amorphous InGaZnO4 (cooled at 270 K/ps), O atom (bonded to 1 In, 1 Ga and 2 Zn; 3.03 Å from the defect) at an O vacancy holding one H (charge -1; as H on metal; the missing O was bonded to 2 In and 2 Ga; nearest metals Ga at 2.1 Å, In at 2.4 Å, Ga at 2.4 Å, In at 2.8 Å and In at 3.2 Å) by HSE06 on r2SCAN geometries (remark: such values missed their lab check; a learned potential made the glass; it may ionize in a larger cell; metals trap two of the electrons, and in HSE06 such forms are almost never as stable as charge +1; includes a lasting rearrangement of the glass) → ¹⁷O quadrupole coupling constant (C_Q) 1.74 MHz